Simulation summary

Bi2Se3 (P-3m1); r2SCAN and r2SCAN+rVV10; maximum polar LO phonon wavenumber: 182 1/cm
WGe2 (Pnma); DFT (r2SCAN); a-axis thermal pressure coefficient at 300 K: 3.9 MPa/K; thermal pressure coefficient along the b axis at 300 K: 3.5 MPa/K; compressive thermal stress along c per unit temperature rise in a fixed cell at 300 K: 4.6 MPa/K
chalcopyrite SnBeP2; DFT (r2SCAN); F_vib including zero-point energy at 50 K: 57 meV/atom; F_vib including zero-point energy at 100 K: 55 meV/atom; F_vib including zero-point energy at 200 K: 44 meV/atom; F_vib including zero-point energy at 298 K: 24 meV/atom; F_vib including zero-point energy at 600 K: -72 meV/atom; F_vib including zero-point energy at 1000 K: -257 meV/atom
AlTeO3F (P21/c), electrons as charge carriers; r2SCAN with spin–orbit coupling; maximum PF/τ at 300 K: 13 ×10¹⁰ W/(m K² s); maximum PF/τ at 600 K: 24 ×10¹⁰ W/(m K² s); maximum PF/τ at 900 K: 31 ×10¹⁰ W/(m K² s)
IrCoBiO6 (P42nm); r2SCAN+U; magnetization M: 0.0 Bohr magnetons per atom
BaZn(SeO3)2 (P21/c); DFT (r2SCAN); average frequency weighted by the Ba partial VDOS: 91 1/cm; average frequency weighted by the Zn partial VDOS: 177 1/cm; average frequency weighted by the Se partial VDOS: 250 1/cm; average frequency weighted by the O partial VDOS: 415 1/cm
YSAG (Al3Sc2Y3O12), T = 600 K; DFT (r2SCAN); median mean free path (MFP) of heat-conducting phonons: 34 nm; median group velocity of heat-carrying phonons: 4.2 km/s; median τ of heat-carrying phonons: 6.5 ps
Rb6Si10O23 (Amm2); DFT (r2SCAN) (remark: signs depend on the cell's orientation); r42^el: 0.44 pm/V; r33^el: -0.33 pm/V; r23^el: 0.44 pm/V; r51^el: -0.18 pm/V; r13^el: -0.18 pm/V
TeS2 (C2); r2SCAN with spin–orbit coupling; relaxation-time-normalized electrical conductivity of the undoped crystal at 600 K: 4.6e-05 ×10¹⁸ per Ω m s; relaxation-time-normalized electrical conductivity of the undoped crystal at 900 K: 0.0052 ×10¹⁸ per Ω m s
NiMg3O4 (Pm-3m), inner-shell 1s electrons of O atoms; r2SCAN+U; binding energy relative to the valence band maximum: 528.42 eV
BiGeSbO6 (P-31c), at 600 K; DFT (r2SCAN); frequency at 50% cumulative lattice thermal conductivity: 69 1/cm; frequency at 90% cumulative lattice thermal conductivity: 371 1/cm
BaCaPb (Pnma); r2SCAN with spin–orbit coupling (remark: The undoped crystal's own electrons and holes change the coefficient by 10 μV/K or more up to 10¹⁹ per cm³ at 600 K and up to 10²⁰ at 900 K, and the second set's often at heavier doping and lower temperature too. Those values, of which some even have their sign reversed, hang on the gap, and on giving electrons and holes the same relaxation time. r2SCAN usually makes a gap too narrow. HSE06 gives these bands a gap of 0.38 eV); relaxation-time-normalized electrical conductivity of the undoped crystal at 300 K: 0.0063 ×10¹⁸ per Ω m s; relaxation-time-normalized electrical conductivity of the undoped crystal at 600 K: 0.32 ×10¹⁸ per Ω m s; relaxation-time-normalized electrical conductivity of the undoped crystal at 900 K: 1.3 ×10¹⁸ per Ω m s
ScGaB2O6 (R-3), electrons as charge carriers; r2SCAN with spin–orbit coupling; maximum PF/τ at 300 K: 21 ×10¹⁰ W/(m K² s); maximum PF/τ at 600 K: 30 ×10¹⁰ W/(m K² s); maximum PF/τ at 900 K: 30 ×10¹⁰ W/(m K² s)
orthorhombic Mn2B; DFT (r2SCAN) (remark: In frozen waves, with the same functional and other k-points, the mode nearest to the one at 73 cm⁻¹ lies at 84, so that frequency is doubtful); percent change in lattice parameter a per 1% change in volume: 0.30; percent change in lattice parameter b per 1% change in volume: 0.34; Δc/c (%) per 1% ΔV/V: 0.36
CoZn4O5 (P3m1); r2SCAN+U and PBEsol+U (remark: signs depend on the cell's orientation); piezoelectric strain coefficient d15: -12.8 pC/N; piezoelectric strain coefficient d22: 0.8 pC/N; piezoelectric strain coefficient d31: -5.6 pC/N; piezoelectric strain coefficient d33: 11.4 pC/N
double perovskite MnCoY2O6; r2SCAN+U; rms displacement of Mn along the a axis at 298 K: 0.054 Å; root mean square displacement (RMSD) of Mn along the crystallographic b axis at 298 K: 0.054 Å; rms thermal displacement of Mn atoms parallel to c at 298 K: 0.054 Å; rms displacement of O along the a axis at 298 K: 0.074 Å; root mean square displacement (RMSD) of O along the crystallographic b axis at 298 K: 0.073 Å; rms thermal displacement of O atoms parallel to c at 298 K: 0.075 Å